Calculations on Cl3 Ho5 O10 Te2 (C2/m, No. 12) with r²SCAN yield a volume of 16 Å^3/atom.

With r²SCAN, we obtain for La2 Ru1 Zn2 (C2/m, No. 12) a La 5d contribution to N(EF) in states per eV per La atom of 0.85, a La 4f contribution to N(EF) in states per eV per La atom of 0.096, a Ru 4d contribution to N(EF) in states per eV per Ru atom of 0.51 and a Zn 3d contribution to N(EF) in states per eV per Zn atom of 0.010.

With r2SCAN+rVV10, we obtain for Ce1 Na2 Pa1 Se4 (P2/m, No. 10) a Ce 5d electron count per atom (filled states) of 1.8, a Ce 4f electron count per atom (filled states) of 1.3, an occupied Ce 4f band center relative to the Fermi level of -0.67 eV, a Pa 6d electron count per atom (filled states) of 2.4, a Pa 5f electron count per atom (filled states) of 1.9 and an occupied Pa 5f band center relative to the Fermi level of -0.93 eV.

With r2SCAN+rVV10 shifted to the HSE06 gap, we obtain for BaReCl6 (R-3) a static index of refraction (electronic only) of 1.91, an ε_inf of 3.65, an index of refraction at 589 nm of 1.97, a birefringence in the long-wavelength limit of 0.009, a refractive-index anisotropy at 589 nm of 0.013 and a reciprocal dispersive power of 18.

With r²SCAN, we obtain for Pt7Au (Fm-3m) (remark: metallic, and in good metals electrons carry most of the heat) an electronic thermal conductivity LσT at 300 K (Wiedemann–Franz) of 59 W/m·K, a Pugh's ratio B/G of 4.78, a P-wave velocity VP of 3.96 km/s, a vt of 1.60 km/s, an average acoustic velocity of 1.81 km/s, a characteristic Debye temperature Θ of 216 K and a minimum phonon thermal conductivity of 0.64 W/m·K.

Calculations on In1 La5 Sn2 (I4/mcm, No. 140) with r²SCAN yield a shortest Sn–Sn distance of 3.16 Å, a NN La–Sn separation of 3.27 Å and a NN La–In separation of 3.51 Å.

With r2SCAN+rVV10, we obtain for aluminum monotelluride (AlTe) (R3m, No. 160) an energy above the hull (EAH) of 2 meV per atom, a cohesion energy of 3.56 eV per atom, a theoretical density of 4.10 g/cm³ and a heat of formation with spin-orbit effects included of -0.431 eV per atom.

Calculations on Ba3ZnGa4 (Pmmn) with r²SCAN yield a Ga 4p electron count per atom (filled states) of 2.8 and an occupied Ga 4p band center relative to the Fermi level of -2.02 eV.

Calculations on Th7Ru3 (P63mc) with r²SCAN yield a resistivity–mean free path product along the worst axis of 33.7 ×10⁻¹⁶ Ω m².

With r2SCAN+rVV10, we obtain for La4AsSe3 (Cmmm) a La 5d electron count per atom (filled states) of 2.1, a La 4f electron count per atom (filled states) of 0.2, an occupied La 4f band center relative to the Fermi level of -2.35 eV, an As 4s electron count per atom (filled states) of 1.4, an occupied As 4s band center relative to the Fermi level of -10.73 eV and an As 4p electron count per atom (filled states) of 3.7.

Calculations on C9H8MnO8 (P-1) with r2SCAN+rVV10 yield a slope of Eg versus pressure of -121 meV/GPa, a computed slope of Eg versus the natural logarithm of volume of 3.93 eV, a computed derivative of the smallest direct gap with respect to ln V of 3.93 eV, a logarithmic volume derivative of the magnetic moment of 0.00 and a bulk modulus of elasticity of 32.5 GPa.

Calculations on La2 O6 Sn1 Sr1 (R3, No. 146) with r²SCAN yield a volume of 16 Å^3/atom.

Calculations on Al2 C1 S1 (P-4m2, No. 115) with r2SCAN shifted to the HSE06 gap yield a computed offset of the absorption onset above the band gap of 1.63 eV, a direct absorption edge (α = 10 μm⁻¹) of 4.26 eV, a direct optical absorption coefficient α at λ = 589 nm of 0.00 per μm and a limiting efficiency of a 0.5-micrometre-thick solar cell based on the direct absorption spectrum of 2.6 %.

With r²SCAN, we obtain for the 193Ir Mössbauer spectrum of Ca2Ir3PdSi4 (P-4m2) a mean isomer shift δ with respect to metallic iridium of 1.06 mm/s.

Calculations on Ni1 Rh2 Sc1 (P4/mmm, No. 123) with r²SCAN yield an imaginary part of the interband dielectric function at 3 eV of 16 and an imaginary part of the interband dielectric function at 5 eV of 7.7.

Calculations on C2H12Fe2N2O10P2 (P2_1/c, No. 14) with r2SCAN+U+rVV10 yield a Pugh's ratio B/G of 2.23, a P-wave velocity VP of 6.02 km/s, a vt of 3.19 km/s, an average acoustic velocity of 3.57 km/s, a characteristic Debye temperature Θ of 523 K and a minimum phonon thermal conductivity of 1.7 W/m·K.

Calculations on Ba2MgPd4In3 (P-4m2) with r²SCAN yield a theoretical density of 7.23 g/cm³.

Calculations on O1 P3 Sr6 (Cmc2_1, No. 36) with r2SCAN+rVV10 yield a formation energy of -1.5 eV per atom.

Calculations on I1 S2 Sb1 Sr1 (P2_1/m, No. 11) with r2SCAN+rVV10 yield an energy separation between the two highest valence bands of 0.22 eV.

With r2SCAN+rVV10, we obtain for As3 Cs6 Tl1 (P2_1/m, No. 11) a formation energy of -0.5 eV per atom.

With r²SCAN, we obtain for Au1 F6 Ra1 (P-1, No. 2) a magnitude of the Au spin magnetic moment with spin-orbit coupling of 0.39 Bohr magnetons.

Calculations on Sr2ZnSn3 (Cm) with r²SCAN yield an unscreened intraband plasma energy of 1.96 eV, a minimum unscreened ħω_p over polarizations of 1.46 eV, a ħω of the lowest plasmon of 11.48 eV, a fraction of incident sunlight absorbed by an opaque specimen of 52 %, a VLT (10 nm film) of 23 % and a hyperbolic bandwidth of 0.00 eV.

With r2SCAN+rVV10, we obtain for Ge1 S3 Sr1 (C2/m, No. 12) a second-order elastic constant C11 of 55.7 GPa, a second-order elastic constant C12 of 28.3 GPa, a second-order elastic constant C13 of 32.5 GPa, a second-order elastic constant C22 of 90.8 GPa, a second-order elastic constant C23 of 31.5 GPa and a second-order elastic constant C33 of 57.1 GPa.

With r²SCAN, we obtain for Ba2 Mg1 Sn1 (Fm-3m, No. 225) an imaginary part of the interband dielectric function at 3 eV of 4.9 and an imaginary part of the interband dielectric function at 5 eV of 3.1.